DFT results

[PBEsol] tetragonal Mg3Se2Te in I-4m2: bulk modulus K = 44 GPa
[PBEsol] hexagonal GaMo4GeC2 in P-6m2: bulk modulus K = 218 GPa
[SevenNet-l3i5 (machine-learned potential)] hexagonal Zn6HfMg2 in P6/mmm: bulk modulus K = 68 GPa
[PBEsol] triclinic Sc2Y5LaO12 in P1: bulk modulus K = 150 GPa
[PET-OMat-S (machine-learned potential)] rhombohedral HgCd2MgO4 in R3m: bulk modulus K = 89 GPa
[PBEsol] Ca2SnPtO6 in C2/m: bulk modulus K = 152 GPa
[PET-OMAD-S (machine-learned potential)] trigonal CGe8Si3 in P3m1: bulk modulus K = 78 GPa
[PBEsol] cubic InPdPtZr in F-43m: bulk modulus K = 170 GPa
[MACE-MPA-0 (machine-learned potential)] Ba2Bi2O2Se3 in C2/m: bulk modulus K = 37 GPa
[SevenNet-0 (machine-learned potential)] cubic Mo2Nb in Fd-3m: bulk modulus K = 192 GPa
[PBEsol0] trigonal PbHf2Ba3O9 in P-3m1: bulk modulus K = 169 GPa
[MACE-MPA-0 (machine-learned potential)] orthorhombic Zr3HfCN2 in Imm2: bulk modulus K = 207 GPa
[PBEsol] La2Ir2GeSi in P4mm: bulk modulus K = 77 GPa
[PET-OMat-S (machine-learned potential)] CuZr2As3 in P-4m2: bulk modulus K = 106 GPa
[HSE06+D3(BJ)] La2YF3Br6 in C2/m: bulk modulus K = 24 GPa
[PBEsol] rhombohedral GaPdO2 in R-3m: bulk modulus K = 187 GPa